| crystal | system | theory | remark | log10(R_W(110)/R_SiO2) for uptake at 150 °C | log10(R_W(110)/R_SiO2) for uptake at 250 °C | log10(R_W(110)/R_SiO2) for uptake at 350 °C |
|---|---|---|---|---|---|---|
| bare W(110) as against amorphous SiO2 with 4.1 × 10¹⁴ OH/cm² | initial uptake of (cyclopentadienyl)tris(dimethylamido)hafnium after the inhibitor hexafluoroacetylacetone (enol) (100 Pa; a full layer wherever it stays), precursor supplied at 10 Pa | transition-state theory on r²SCAN+rVV10 (no better than guessing on published processes) | this method missed its lab check on sticking probabilities; first steps on ideal surfaces, not a film's selectivity; one patch of a glass that a learned potential made; the slab has a lower form; this approach missed its lab check on selectivity; uptake on W(110) is rough | -3.1 | -4.6 | -5.6 |